a-In–Ga–Zn–O with cation ratio In:Ga:Zn = 5:1:3, O atom (of a hydroxyl; neighbours In at 2.24 Å (which has 5 O), In at 2.25 Å (6 O), In at 2.26 Å (5 O); H at 1.023 Å; 1.02 Å from the defect) at an O vacancy holding two H (charge +2; as one H on metal and a hydroxyl; the missing O was bonded to 2 In and 2 Zn; nearest metals In at 1.9 Å, Zn at 2.1 Å, Zn at 2.2 Å, In at 2.6 Å and Zn at 3.7 Å) by r2SCAN ΔSCF (remark: a learned potential made the glass; without the cell's charged background, about 0.2 eV higher per unit of positive charge) -> core-level O 1s binding-energy shift (relative to its element's mean in the defect-free film) 1.10 eV